Q: What does rev-vdW-DF2 give for the dissociation of adsorbed HCOOH into adsorbed HCOO and H on (CH3)3CN-precovered Mo(110) (2.9 (CH3)3CN per nm²) (1.75 nm² of surface per periodic cell)?
A: The O-H distance in the transition state (breaking bond) is 1.24 Å, the magnitude of the transition state's imaginary frequency (rigid slab) is 1297 cm-1, the net Bader charge on the adsorbate in the transition state is -1.22 e and the zero-point correction to the forward barrier is -0.17 eV.